First-principles data

Crystal & Symmetry & Theory & Result \\
\hline
Ga$_{2}$GeTe$_{4}$ & R-3m & r²SCAN+rVV10 & mass per unit volume 5.55 g cm⁻³; formation energy ΔE$_{cp}$ relative to the most competing phases 57 meV/atom; atomisation energy per atom 3.11 eV per atom; N(E$_{F}$) 0.03 per eV per atom \\
BiCoS & P2$_{1}$3 & r²SCAN+rVV10 & mass per unit volume 9.54 g cm⁻³; formation energy ΔE$_{cp}$ relative to the most competing phases 114 meV/atom; atomisation energy per atom 3.73 eV per atom \\
InAs3O9 & Pna21 & DFT (r2SCAN) & mass per unit volume 3.70 g cm⁻³; formation energy ΔE$_{cp}$ relative to the most competing phases 31 meV/atom; atomisation energy per atom 4.17 eV per atom \\
Ti$_{4}$GeC$_{2}$O & R-3m & DFT (r2SCAN) & mass per unit volume 5.41 g cm⁻³; formation energy ΔE$_{cp}$ relative to the most competing phases 44 meV/atom; atomisation energy per atom 6.47 eV per atom; N(E$_{F}$) 0.47 per eV per atom \\